AgAl₇ in No. 123
functional: DFT-PBEsol
B_0: 87 GPa